1. kesterite Cu2ZnSnSe4 [I-4], Li substituting for Cu (site 1 of 2), 1 in 8: r2SCAN lattice parameter a 5.718 Å, c lattice constant 11.38 Å, ⟨d⟩ from the doped site to its 4 NNs 2.490 Å, ΔV/V (per-atom volumes) 0.652 %
2. In2AsSb [I-42d], (110) surface, 11.2 Å film: r2SCAN E_surf 0.51 J/m²
3. trigonal Na3InCl6(0001) surface, slab thickness = 18.5 Å: r2SCAN+D4 E_surf 0.17 J/m²
4. Ag1 As1 Ga2 Se2(100) surface [I-4m2, no. 119], slab thickness = 8.0 Å: HSE06 ionisation energy 4.79 eV